When Si2(CN2)N2 [Pc] (spin polarization neglected) is calculated with r2SCAN meta-GGA, the G is 43 GPa and the E-modulus is 111 GPa.
When La2Pt [R-3m] is calculated with r2SCAN meta-GGA, the G is 10 GPa and the E-modulus is 27 GPa.
We ran DFT (PBE) on CaPtF6 [R-3] and found that its G is 14 GPa and its E-modulus is 30 GPa.
When RbCoGe2O6 [Cmcm] is calculated with r²SCAN+rVV10, the G is 39 GPa and the E-modulus is 101 GPa.
When Li6Cd3As4 [R3m] is calculated with r2SCAN meta-GGA, the G is 34 GPa and the E-modulus is 82 GPa.
We ran r2SCAN meta-GGA on LuOs2 [P63/mmc] (spin polarization neglected) and found that its G is 56 GPa and its E-modulus is 157 GPa.
We ran r2SCAN meta-GGA on AgAu [Pmma] and found that its G is 31 GPa and its E-modulus is 86 GPa.
We ran r²SCAN+rVV10 on K3AuHg2Pb2 [C2/m] and found that its G is 10 GPa and its E-modulus is 25 GPa.
We ran r²SCAN+rVV10 on K2MnBr6 [I4/m] and found that its G is 6 GPa and its E-modulus is 17 GPa.
When ZrCu2Cd [Fm-3m] is calculated with r2SCAN meta-GGA, the G is 58 GPa and the E-modulus is 151 GPa.
We ran r2SCAN meta-GGA on TlCuO2 [Cmcm] and found that its G is 11 GPa and its E-modulus is 30 GPa.
We ran r2SCAN meta-GGA on K2LiAlH6 [R-3m] and found that its G is 24.4 GPa and its E-modulus is 57 GPa.
When Nowotny–Juza LiZnAs is calculated with r2SCAN meta-GGA, the G is 47 GPa and the E-modulus is 112 GPa.
When Sn2Mo3O8 [Cm] is calculated with r²SCAN+rVV10, the G is 30 GPa and the E-modulus is 75 GPa.
We ran r2SCAN meta-GGA on YGaSi [I-4m2] and found that its G is 59 GPa and its E-modulus is 147 GPa.
When Y2ThS4 [P4/mmm] is calculated with r2SCAN meta-GGA, the G is 47 GPa and the E-modulus is 121 GPa.